First-principles data

formula  case  method  remark  result
Al,Y-codoped polar orthorhombic (Pca2_1) Hf0.5Zr0.5O2 with Al on 6.25% and Y on 6.25% of the cation sites and compensating vacancies on 3.12% of the O sites  zero pressure, single Hf14Zr14Al2Y2O62 SQS realization, lowest switching path found with all atoms free to move independently, 32 f.u.  r2SCAN+rVV10  not checked against measurements  ferroelectric switching energy barrier 50.0 meV per formula unit
polar orthorhombic (Pca21) ZrO2 with Al on 6.25% of the cation sites and Ta on 6.25% of the cation sites  stress-free, one quasi-random Zr28Al2Ta2O64 cell, uniform polarization reversal with oxygen crossing the cation planes, through Pbcm  DFT (r2SCAN)  not checked against measurements  ferroelectric switching energy barrier 141.4 meV per formula unit; end-point energy difference of the switching path (final minus initial) at fixed dopant arrangement 1.0 meV per formula unit; Ps along c (ΔP/2) 78.5 μC/cm²